DFT results

1. monoclinic Mg$_{2}$CdZnO$_{4}$ in Pm, No. 6, Ag-for-Cd substitution (site 1 of 2), substitution level 1/4: r2SCAN+rVV10 total spin moment per cell 1 μB, largest local magnetic moment (spin contribution) 0.330 μB
2. tetragonal Ta$_{2}$CoNi$_{5}$Al$_{4}$ in I4/mmm, No. 139: TM (remark: doubtful: it includes the strain energy of another functional's geometry) mixing energy relative to TaCo$_{3}$Al$_{2}$ and TaNi$_{3}$Al$_{2}$ in the P4/mmm structure 8.822 meV atom⁻¹
3. CuIn3 in P21/m, (010) surface, 3.9 Å film: BEEF-vdW theoretical bandgap energy 0.00 eV
4. Y3Si4 in Cmcm, neutral Y interstitial, 28-atom cell: r2SCAN DOS within ~0.4 eV of E$_{F}$ 0.399 states/eV per atom